- SrY₂O₄ in Pnma, Y_Sr defect, in the growth environment that most promotes this defect: r2SCAN with HSE06 band edges (remark: further charges may be stable) formation energy for EF in the middle of the band gap -0.71 eV
- Cd4TeSe2S in I-42m, Te vacancy, in the growth that favours it most: r2SCAN+rVV10 with HSE06 band edges (remark: further charges may be stable) formation energy for EF in the middle of the band gap 1.33 eV
- Pr5Si2O8(SeO3)3F in P-1, Pr vacancy, site 2i at 0.35 0.47 0.26, in the growth that favours it most: r2SCAN with HSE06 band edges (remark: further charges may be stable) formation energy for EF in the middle of the band gap 1.74 eV
- Cu2ZnGeSe2S2 in Pmn21, Al on Ge's site, in the growth that favours it most: r2SCAN with HSE06 band edges formation energy for EF in the middle of the band gap 0.36 eV